First-principles data

PBEsol ΔSCF on HSE06 geometries gives a Hf atom (bonded to 5 O at 1.98 to 2.25 Å; 2.3 Å from the defect's centre; 2.0 Å into the amorphous HfO2 from the interface) at an O vacancy (charge +2; 3.1 Å into the amorphous HfO2 from the interface) in a stack of amorphous HfO2 on amorphous Al2O3 (remark: atoms' shifts narrowly missed their lab check; one small model of the interface; the frozen core made Hf's shifts 21% too large in test molecules) a hafnium 4f binding energy minus its average over the interior of the amorphous HfO2 lacking the defect of 1.11 eV, a Hf 4f initial-state shift with respect to the average binding energy in the interior of the amorphous HfO2 without the defect of 1.01 eV and a core-hole screening part of the hafnium 4f XPS peak shift from the mean position inside the defect-free amorphous HfO2 layer of 0.10 eV.
r2SCAN ΔSCF on HSE06 geometries gives a Hf atom (bonded to 6 O at 2.00 to 2.18 Å; 2.5 Å from the defect's centre; 1.6 Å into the monoclinic HfO2 from the interface) at an O vacancy (charge 0; 0.2 Å into the monoclinic HfO2 from the interface) in a stack of monoclinic HfO2(001) on amorphous SiO2 (remark: atoms' shifts narrowly missed their lab check; one small model of the interface; the frozen core made Hf's shifts 21% too large in test molecules) a Hf 4f XPS chemical shift from the mean line inside the monoclinic HfO2 layer of the defect-free stack of -0.06 eV.
PBEsol ΔSCF on r2SCAN geometries predicts that the H_i–N_O pair in monoclinic HfO2 [P2_1/c] (charge +2, on the O site with 3 Hf at 2.04 to 2.14 Å, atom: Hf with 6 O at 2.08 to 2.21 Å and 1 N at 2.27 Å, 2.3 Å from the defect) (remark: such values missed their lab check, which had only other elements; the frozen core may make Hf's shifts 10 to 20% too large) has a Hf 4f XPS chemical shift relative to the defect-free host of 0.37 eV.
LAK ΔSCF on r2SCAN geometries predicts that a Hf atom (bonded to 5 O at 2.00 to 2.14 Å and 1 F at 2.06 Å; bonded to the added F; 3.1 Å into the amorphous HfO2 from the electrode's outer plane) at interstitial F (2.5 Å into the amorphous HfO2 from the electrode's outer plane) in a stack of amorphous HfO2 layer between (001)-oriented TiN electrodes with an additional 5.2 oxygen atoms per square nanometre (remark: atoms' shifts narrowly missed their lab check; one small model of the interface; the stack has a lower, rebuilt form; includes a wider rearrangement of the stack; atoms move off their sites; the frozen core made Hf's shifts 21% too large in test molecules) has a Hf 4f CLS vs. the same atom with the defect absent of -0.23 eV.
r2SCAN ΔSCF gives the N_O–C_O pair in HfZrO4 [Pc] (polar orthorhombic phase, Hf and Zr in alternate (001) planes, charge +3, on the O site with 2 Hf at 2.04 to 2.13 Å and 1 Zr at 2.17 Å and the O site with 2 Hf at 2.13 to 2.25 Å and 2 Zr at 2.13 to 2.26 Å, atom: Hf with 5 O at 2.05 to 2.14 Å, 1 N at 2.22 Å and 1 C at 2.32 Å, 2.2 Å from the defect) (remark: such values missed their lab check, which had only other elements; the frozen core may make Hf's shifts 10 to 20% too large) a Hf 4f XPS chemical shift relative to the defect-free host of 0.08 eV, an initial-state term of ΔEB(Hf 4f) (defective minus perfect crystal) of 0.17 eV and a final-state contribution to the Hf 4f core-level shift relative to the perfect crystal of -0.09 eV.